Computed values

When the (001) surface of ScInAl2O6 in Pmc21 is calculated with DFT (r2SCAN), the surface energy is 1.77 J/m².
We ran DFT (r2SCAN) on CaBaSi in Pnma and found that its density is 3.45 g/cm³, its energy above competing phases is -39 meV/atom and its cohesive energy is 3.47 eV/atom.
We ran DFT (r2SCAN) on the (110) face of TiGaO₃F in P4/m and found that its surface energy is 0.45 J/m².
When V₂B in I4/mcm is calculated with DFT (r2SCAN), the elongation of the equilibrium shape is 1, the flatness of the equilibrium shape is 1.09, the share of the equilibrium shape on its main form of face is 42 %, the mean surface energy of the equilibrium shape is 3.49 J/m², the formation energy of a 5 nm particle is -0.329 eV per atom and the sphericity of the equilibrium shape is 0.98.
When Mg₃Sr₄ in I4/mmm is calculated with DFT (r2SCAN), the volume is 40.1 Å³ per atom.
When Hf₆Ba₈O₁₉ in P4/nmm is calculated with DFT (r2SCAN), the net moment is 0.00 μB per atom.
We ran HSE06, as a correction to r2SCAN+rVV10 on the (010) surface of BiHf7Si7BO32 in Pmm2 and found that its ionisation energy by HSE06 is 8.80 eV and its electron affinity by HSE06 at the most stable face is 7.14 eV.
We ran RPBE on the (0001) face of Au₃K₂Si₄O₈ in P6/mmm (remark: on the K side of (0001), next to Au and K) and found that its barrier to splitting gaseous H2 in RPBE is 1.61 eV, its transition-state energy for splitting H2 in RPBE is 1.61 eV and its energy of H2's fragments side by side in RPBE is 1.16 eV.
We ran DFT (r2SCAN) on VNiAgO₄ in P4₁22 (remark: the magnetic order is undecided) and found that its largest atomic moment is 1.63 μB, its magnetisation is 0.29 T and its lead of parallel spins over the best other order is 0.0 meV per magnetic atom.
We ran r2SCAN+rVV10 on Na₈O₈H₆ in P-1 and found that its shear modulus is 18 GPa and its Young's modulus is 46 GPa.
We ran DFT (r2SCAN) on NiWB₂ in Cmcm and found that its density is 12.11 g/cm³, its energy above competing phases is 117 meV/atom, its cohesive energy is 6.50 eV/atom and its states at Fermi level is 0.29 per eV per atom.
We ran hybrid DFT (HSE06) on CuAgSiSe₃ in Cc and found that its theoretical least direct gap is 1.38 eV, its theoretical band gap with spin-orbit coupling is 1.35 eV, its density is 5.28 g/cm³ and its energy above competing phases is 20 meV/atom.